Computed values

ordered In₀.₅Al₀.₅BN₂ in #6 | PBE | arithmetic mean of the Voigt and Reuss shear moduli: 72.65 GPa | Young's modulus (Voigt–Reuss–Hill average): 191.7 GPa | polycrystalline Poisson's ratio ν (Hill average): 0.320 | speed of sound (longitudinal, polycrystalline): 7.939 km/s | polycrystalline shear wave velocity: 4.089 km/s
HfMo₂CN₂ in #164 | MACE-MPA-0 (machine-learned potential) | arithmetic mean of the Voigt and Reuss shear moduli: 96.77 GPa | Young's modulus (Voigt–Reuss–Hill average): 259.8 GPa | c11: 414.3 GPa | c12: 206.5 GPa | c13: 192.6 GPa | c33: 459.1 GPa
BeGeAs₂ in #160 | LDA (remark: doubtful) | arithmetic mean of the Voigt and Reuss shear moduli: 50.79 GPa | Young's modulus (Voigt–Reuss–Hill average): 125.5 GPa | c11: 150.5 GPa | c12: 50.58 GPa | c13: 36.33 GPa | c33: 164.8 GPa
trigonal Se in #154 | LDA | arithmetic mean of the Voigt and Reuss shear moduli: 26.45 GPa | Young's modulus (Voigt–Reuss–Hill average): 64.76 GPa | c11: 53.77 GPa | c12: 15.03 GPa | c13: 34.95 GPa; vs observed: shear modulus = 9 GPa, Young's modulus = 23.4 GPa (hexagonal, isotropic average from single-crystal elastic constants, ultrasonics), C11 = 18.7 GPa (hexagonal, single crystal, 300 K), C12 = 7.1 GPa (hexagonal, single crystal, 300 K), C13 = 25.2 GPa (trigonal, single crystal, 298 K)
MgCo₃O₄ in #156 | PET-OMat-S (machine-learned potential) | arithmetic mean of the Voigt and Reuss shear moduli: 26.32 GPa | Young's modulus (Voigt–Reuss–Hill average): 73.90 GPa | c11: 175.1 GPa | c12: 129.3 GPa | c13: 97.59 GPa | c33: 162.4 GPa
PtAg₃ in #221 | EAM (force field) | arithmetic mean of the Voigt and Reuss shear moduli: 44.21 GPa | Young's modulus (Voigt–Reuss–Hill average): 120.1 GPa | c11: 174.9 GPa | c12: 124.5 GPa | c44: 64.35 GPa | polycrystalline Poisson's ratio ν (Hill average): 0.358
FeCoPtNi in #47 | EAM (force field) | arithmetic mean of the Voigt and Reuss shear moduli: 51.75 GPa | Young's modulus (Voigt–Reuss–Hill average): 142.1 GPa | polycrystalline Poisson's ratio ν (Hill average): 0.372 | speed of sound (longitudinal, polycrystalline): 4.416 km/s | polycrystalline shear wave velocity: 1.992 km/s | Debye temperature derived from elastic moduli: 294.3 K
Zr2HfCN2 in I4/mmm | MACE-MPA-0 (machine-learned potential) | arithmetic mean of the Voigt and Reuss shear moduli: 167.2 GPa | Young's modulus (Voigt–Reuss–Hill average): 414.6 GPa | c11: 492.8 GPa | c12: 190.3 GPa | c13: 127.1 GPa | c33: 516.8 GPa
rock-salt GaN in Fm-3m | PBEsol | arithmetic mean of the Voigt and Reuss shear moduli: 153.5 GPa | Young's modulus (Voigt–Reuss–Hill average): 377.1 GPa | c11: 354.8 GPa | c12: 170.0 GPa | c44: 215.6 GPa; vs observed: GaN (P63mc): shear modulus = 118 GPa; GaN (wurtzite, P63mc): Young's modulus = 287 GPa
BaS2 in C2/c | PBE | arithmetic mean of the Voigt and Reuss shear moduli: 13.81 GPa | Young's modulus (Voigt–Reuss–Hill average): 36.57 GPa | polycrystalline Poisson's ratio ν (Hill average): 0.324 | speed of sound (longitudinal, polycrystalline): 3.776 km/s | polycrystalline shear wave velocity: 1.926 km/s | Debye temperature derived from elastic moduli: 206.9 K
SnFCl in #129 | AM05 | arithmetic mean of the Voigt and Reuss shear moduli: 20.40 GPa | Young's modulus (Voigt–Reuss–Hill average): 54.37 GPa | c11: 88.65 GPa | c12: 48.18 GPa | c13: 40.82 GPa
Ni₄Mg₃Si₃ in #6 | SevenNet-0 (machine-learned potential) | arithmetic mean of the Voigt and Reuss shear moduli: 38.11 GPa | Young's modulus (Voigt–Reuss–Hill average): 102.2 GPa
BeSeO₄ in #82, on the lattice of BeSO4 | PBEsol | arithmetic mean of the Voigt and Reuss shear moduli: 27.53 GPa | Young's modulus (Voigt–Reuss–Hill average): 67.90 GPa | c11: 82.07 GPa | c12: -2.18 GPa | c13: 41.02 GPa
Be₃ZnO₄ in #38 | PBE | arithmetic mean of the Voigt and Reuss shear moduli: 80.39 GPa | Young's modulus (Voigt–Reuss–Hill average): 208.0 GPa | directional harmonic mean hole mass ⟨1/m_h*⟩⁻¹: 1.345 m0
ordered Ti₀.₅Zr₀.₅C in #123 | SevenNet-0 (machine-learned potential) | arithmetic mean of the Voigt and Reuss shear moduli: 158.6 GPa | Young's modulus (Voigt–Reuss–Hill average): 393.2 GPa | c11: 459.0 GPa | c12: 198.0 GPa | c13: 99.24 GPa | c33: 552.2 GPa
ordered Ge₁.₅Si₁.₅N₄ in #146 | PET-OMat-S (machine-learned potential) | arithmetic mean of the Voigt and Reuss shear moduli: 121.8 GPa | Young's modulus (Voigt–Reuss–Hill average): 307.7 GPa | c11: 405.9 GPa | c12: 132.6 GPa | c13: 108.9 GPa | c33: 438.8 GPa